DFT results

formula, space group, case, theory, remark, number of singly occupied orbitals in the -1 charge state, number of singly occupied orbitals in the -2 charge state
Ca4Si2O7F2, P2_1/c, "Vac_Ca, 4e Wyckoff site, (x, y, z) = (0.33, 0.14, 0.92)", r2SCAN with HSE06 band edges, further charges may be stable, 1, 0.00